We ran LDA (VWN) on Sb replacing Se (SbSe) (site 6 of 6) in MgSe2Zn [P3m1] (16.7% Sb) and found that its computed gap between filled and empty levels is 0.000 eV.

When the (010) surface of N2Ti2WZr [Amm2] (13.8 Å film) is calculated with r2SCAN, the work function is 3.55 eV.

We ran r2SCAN on the (110) surface of AgPdSr2 [Fm-3m] (7.9 Å film) and found that its mean distance to the nearest neighbour is 3.192 Å, its distance between the film's outermost nuclei is 5.483 Å and its shortest distance between two atoms is 3.032 Å.

We ran r2SCAN on Cs2PdS2 [Cmc21] and found that its lattice constant a is 3.716 Å, its lattice constant b is 12.71 Å, its lattice constant c is 12.83 Å, its density is 4.782 g/cm³, its mean distance to the nearest neighbour is 2.834 Å and its shortest distance between two atoms is 2.400 Å.